Computed values

Within hybrid DFT (HSE06), hydrogen interstitial near the interface between orthorhombic HfO2(100) and amorphous SiO2 (amorphous SiO2 layer, 0.8 Å away from interface 2, bonded to 1 oxygen when the charge is +1 and to 2 hafnium when it is -1) (remark: one site in one model; a metastable level; the H stays a proton, with its electrons on the stack's own atoms; its depth differs with its charge; this method missed its lab check; includes rebonding) is found to have a vertical level above valence band of orthorhombic HfO2 (charge -1 to 0) of 0.84 eV, an E_rel (q: -1 → 0, after the vertical transition) of 2.34 eV and a mass-weighted displacement ΔQ between charge states 0 and -1 of 8.6 amu^½ Å.